Calculated properties

The reaction GeH3SiH3(g) → GeH2SiH3* + H* (dissociative adsorption) at the two atoms of one dimer (bare Si and bare Si) on clean Si(001)-(2×1) surface (computational cell spanning 2.36 nm^2) was studied in r2SCAN+rVV10, where its saddle-point distance R(Ge···Si) of the bond formed in the reaction equals 3.01 Å, its saddle-point distance R(H···Si) of the bond formed in the reaction equals 1.58 Å and its TS bond length of the scissile Ge-H bond equals 1.85 Å.
The reaction GeH4(g) → GeH3* + H* (dissociative adsorption) at two neighbouring atoms of a step's edge (bare Si and bare Si) on otherwise H-covered 4H-SiC(000-1) with bilayer steps (2.62 nm² cell) was studied in r2SCAN+rVV10 (remark: its electronic state is in doubt), where its R(Ge-Si) in the transition-state geometry, new bond equals 3.27 Å, its R(H-Si) in the transition-state geometry, new bond equals 2.26 Å, its d(Ge–H) at the TS (bond cleaved) equals 1.59 Å and its lower bound on the imaginary vibrational wavenumber of the transition state equals 106 1/cm.